Computed values

* Ga7Al3 (C2/m), (110) surface, 3.8 Å film: DFT (PBEsol) surface energy per unit area 0.82 J m⁻²
* Zr2AuC (#63), (100) facet, 6.5 Å thick film: DFT (PBEsol) surface energy per unit area 2.27 J m⁻²
* IrCo2NiGa4 (#166), (11-20) facet, 8.2 Å thick film: DFT (r2SCAN) surface energy per unit area 1.40 J m⁻²
* SrAgCu2 (#160), (11-20) facet, 6.4 Å thick film: DFT (PBEsol) surface energy per unit area 0.96 J m⁻²
* YSc4 (#139), (110) facet, 7.0 Å thick film: rMS-RPBEl (remark: doubtful: it includes the strain energy of another functional's geometry) surface energy per unit area 1.09 J m⁻²
* Cs2WBr6 (#225), (111) facet, 12.2 Å thick film: HSE03 (remark: doubtful: it includes the strain energy of another functional's geometry) surface energy per unit area 0.04 J m⁻²
* CoAgCu2 (#160), (11-20) facet, 7.8 Å thick film: hybrid DFT (HSE06) (remark: doubtful: it includes the strain energy of another functional's geometry) surface energy per unit area 1.00 J m⁻²
* YbNi2B2C (#139), (100) facet, 5.2 Å thick film: DFT (PBEsol) surface energy per unit area 2.37 J m⁻²
* Ti2GeN (#166), (11-20) facet, 9.0 Å thick film: DFT (r2SCAN) surface energy per unit area 1.84 J m⁻²
* CsPbBr3 (#63), (100) facet, 6.7 Å thick film: DFT (LDA) (remark: doubtful: it includes the strain energy of another functional's geometry) surface energy per unit area 0.29 J m⁻²
* CaPtH4 (#71), (100) facet, 7.7 Å thick film: TM (remark: doubtful: it includes the strain energy of another functional's geometry) surface energy per unit area 0.68 J m⁻²
* Sc2Ni2Si (#71), (100) facet, 5.8 Å thick film: SOGGA (remark: doubtful: it includes the strain energy of another functional's geometry) surface energy per unit area 2.04 J m⁻²
* Mg5Zn4 (#139), (100) facet, 17.5 Å thick film: DFT (LDA) (remark: doubtful: it includes the strain energy of another functional's geometry) surface energy per unit area 0.79 J m⁻²
* Au3Cu (#139), (100) facet, 7.9 Å thick film: EAM (force field) surface energy per unit area 1.18 J m⁻²
* LaMnSi (#129), (100) facet, 4.0 Å thick film: MACE-MPA-0 (machine-learned potential) surface energy per unit area 1.18 J m⁻²
* La4AuAg2Ga (R-3m), (10-10) surface, 7.6 Å film: DFT (PBEsol) surface energy per unit area 1.00 J m⁻²